DFT results

[DFT-r2SCAN] Zn at the symmetric [1-210] tilt grain boundary with (10-11) boundary plane in hcp Ru, replacing Ru at the most open boundary site, coverage of one solute atom per 0.66 nm² (remark: this method missed its lab check): segregation energy relative to a substitutional site in bulk Ru (negative = favorable segregation) = -0.11 eV